{"compound": "tetragonal Mn₄KAs₃", "space_group": "P4/mmm", "method": "r2SCAN", "shear modulus G [GPa]": 19, "Young's modulus E [GPa]": 49}
{"compound": "monoclinic As₄Te₄", "space_group": "P2₁/c", "method": "r2SCAN+rVV10", "shear modulus G [GPa]": 10, "Young's modulus E [GPa]": 24}
{"compound": "trigonal CoMgO₂", "space_group": "P3m1", "method": "r2SCAN+U", "shear modulus G [GPa]": 41, "Young's modulus E [GPa]": 111}
{"compound": "monoclinic Be₂NdLiF₈", "space_group": "P2₁", "method": "r2SCAN", "shear modulus G [GPa]": 28, "Young's modulus E [GPa]": 71}
{"compound": "tetragonal cadmium germanium arsenide", "space_group": "P4̄m2", "method": "r2SCAN", "shear modulus G [GPa]": 26, "Young's modulus E [GPa]": 69, "experimental value": "CdGeAs2 (I-42d): shear modulus = 28 GPa, Young's modulus = 76.2 GPa"}
{"compound": "hexagonal Re₃W₂C₅", "space_group": "P6̄m2", "method": "r2SCAN", "shear modulus G [GPa]": 284, "Young's modulus E [GPa]": 696}
{"compound": "monoclinic CuSiF₆·4H₂O", "space_group": "P2₁/c", "method": "r2SCAN+U+rVV10", "shear modulus G [GPa]": 20, "Young's modulus E [GPa]": 49}
{"compound": "tetragonal Ni₄Fe₅SrSi₄", "space_group": "I4/mcm", "method": "r2SCAN", "shear modulus G [GPa]": 70, "Young's modulus E [GPa]": 181}
{"compound": "CrWO4", "space_group": "I41md", "method": "r2SCAN+U", "shear modulus G [GPa]": 119, "Young's modulus E [GPa]": 306}
{"compound": "tetragonal molybdenum dioxide", "space_group": "I4₁/amd", "method": "r2SCAN+U", "shear modulus G [GPa]": 49, "Young's modulus E [GPa]": 134}
{"compound": "hexagonal Mn₆SiB₂", "space_group": "P6̄", "method": "r2SCAN", "shear modulus G [GPa]": 127, "Young's modulus E [GPa]": 303}
{"compound": "tetragonal aluminum antimonate", "space_group": "P4̄2₁m", "method": "r2SCAN", "shear modulus G [GPa]": 132, "Young's modulus E [GPa]": 329}